substitutional Zn on Si sites at the Σ11 (113)[11̄0] STGB in fluorite CoSi₂, segregant areal density 1.07 nm^-2 | DFT-r2SCAN (remark: not checked against measurements) | segregation energy from the same sort of site in bulk CoSi2 (negative if bound) (most stable site) -1.03 eV